Ru5V7 (0 1 0) (Cmmm, #65), 6.3 Å thick film; DFT-LDA; electron work function 5.0 eV
Pt3Si (C2/m), (010) surface, 11.7 Å film; r2SCAN meta-GGA; electron work function 5.2 eV
δ′-dititanium nitride (1 0 1), 3.7 Å thick film; r²SCAN+rVV10; electron work function 3.0 eV
AlPd4Sc5, thin (101)-oriented layer, ~10 Å slab cut parallel to {510} of the cubic parent structure, with Rh occupying the outermost Pd sites; HSE06 hybrid DFT; electron work function 3.6 eV
ε-InAu3 (0 0 1), 15.4 Å thick film; r2SCAN meta-GGA; electron work function 4.7 eV
Ti3Mo2 (R-3m), (0001) surface, 18.3 Å film; HSE12s; electron work function 3.6 eV
Ti3Sb (1 1 1) (Pm-3m, #221), 11.8 Å thick film; DFT-LDA; electron work function 4.4 eV
AlCu2Ni (1 0 0) (I-4m2, #119), 3.6 Å thick film; DFT-LDA; electron work function 4.5 eV